Q: What does PET-MAD-S 1.6 (machine-learned potential) give for Na2WS4 [Fd-3m]?
A: The V/N is 24.2 Å3/atom.

Task: estimate the GGA-PBE result for TiNbGe2 [Cmmm] (-1.5% biaxial strain in the (001) plane, other dimensions held).
Answer: calculated bandgap energy 0.00 eV

Task: estimate the revPBE result for VCr5Co4 [P4/mmm] (remark: doubtful: it includes the strain energy of another functional's geometry).
Answer: heat of formation 0.17 eV/atom

Task: estimate the SevenNet-l3i5 (machine-learned potential) result for HfTa3NbC5 [I4mm].
Answer: polycrystalline shear modulus in the Voigt-Reuss-Hill approximation 161.7 GPa, E_VRH 410.6 GPa, elastic stiffness c11 500.3 GPa, elastic stiffness c12 254.4 GPa, elastic stiffness c13 134.4 GPa and elastic stiffness c33 624.0 GPa

Task: estimate the PET-OMat-S (machine-learned potential) result for Cs4TiGeCl12 [R-3m].
Answer: softest optical mode frequency at q = 0 (negative if unstable) 23.03 cm^-1

Q: What does GGA-PBE give for CSi7 [I-42m]?
A: The V/N is 17.4 Å3/atom.

Task: estimate the GGA-PBEsol result for Sc4InN5 [C2/m] (+2% biaxial strain in the (001) plane).
Answer: hole effective mass mh* harmonically averaged over directions 0.544 m₀, strain energy per atom 11.27 meV per atom and mean biaxial stress (tension positive) 7.743 GPa

Q: What does RPBE give for WSiC2 [P3m1]?
A: The density of states within about 0.4 eV of the Fermi energy is 0.409 states/eV per atom.

Q: What does GGA-PBE give for Rb5Cl4I [P4/mmm]?
A: The softest optical mode frequency at q = 0 (negative if unstable) is -28.96 cm^-1.

Task: estimate the GGA-PBEsol result for Cu2ZrP2 [P-3m1] (-1.2% uniaxial strain along [0001]).
Answer: density of states within about 0.2 eV of the Fermi energy 0.139 states/eV per atom and strain energy per atom 1.439 meV per atom

Task: estimate the LDA result for MgTe [Fm-3m] (started as rocksalt).
Answer: polycrystalline shear modulus in the Voigt-Reuss-Hill approximation 36.98 GPa, E_VRH 89.89 GPa, elastic stiffness c11 112.6 GPa, elastic stiffness c12 22.64 GPa and elastic stiffness c44 32.44 GPa

Q: What does r2SCANh give for Ba2TiSnO6 [Fm-3m]?
A: The calculated bandgap energy is 4.50 eV.

Task: estimate the GGA-PBEsol result for GeTeO4 [Cmmm].
Answer: calculated bandgap energy 0.44 eV

Q: What does GGA-PBEsol give for δ-MoN [P63mc] (-1% uniaxial strain along [0001])?
A: The strain energy per atom is 2.094 meV per atom and the uniaxial tensile stress (negative in compression) is -6.431 GPa.

Task: estimate the GGA-PBEsol result for CdZnS2 [Cm].
Answer: d_min(Zn–first shell) 2.308 Å and longest Zn–neighbour distance in the first coordination sphere 2.367 Å

Task: estimate the HSE06@PBE result for Li3As [P6/mmm].
Answer: calculated bandgap energy 1.50 eV